First-principles data

Cd$_{2}$ZnMgTeSe$_{3}$ [Cm] was studied in hybrid DFT (HSE06), where its calculated VBM–CBM gap equals 1.66 eV.
Within HSE12, chalcopyrite CuBSe$_{2}$ [I$\bar{4}$2d] (+0.5% biaxial strain in the (001) plane) is found to have a calculated minimum direct band gap of 2.684 eV.
Ag$_{2}$Cs$_{2}$SeTe [P$\bar{6}$m2] (on the lattice of Rb2Ag2SeTe) was studied in DFT (r2SCAN), where its mean nearest-neighbour distance equals 3.020 angstrom and its average distance from the Cs site to its 12 nearest neighbors equals 3.703 angstrom.
Zn$_{3}$MgSi$_{4}$As$_{8}$ [P1] was studied in PET-OMat-S (machine-learned potential), where its formation energy per atom equals -0.21 eV atom⁻¹.
Within DFT-PBEsol, the Nb-Ru-Ni compound Nb$_{2}$RuNi [P4/mmm] (on the lattice of W2RuNi) is found to have a near-Fermi-level density of states (DOS, window half-width ≈ 0.2 eV) of 0.798 states/eV per atom, an avg. Fermi velocity v$_{F}$ of 5.522 10⁵ m/s and a highest spin magnetic moment among all atomic sites of 0.000 μ_B.
Within SevenNet-0 (machine-learned potential), Y$_{4}$P$_{3}$Se [I4/mmm] is found to have a formation energy per atom of -1.72 eV atom⁻¹.
Within DFT (r2SCAN), SnGe [P3m1] (+1.5% biaxial strain in the (11-20) plane) is found to have a volume per atom of 29.5 Å³ per atom.
Within DFT (r2SCAN), cubic perovskite SrSiO$_{3}$ (-1.6% uniaxial strain along [110]) is found to have a lowest zone-center optical phonon frequency (negative if imaginary) of 254.6 1/cm, an average lattice thermal conductivity at 300 K of 17.54 W/(m K) and an average κ$_{L}$ at 300 K (isotopically pure) of 17.65 W/(m K).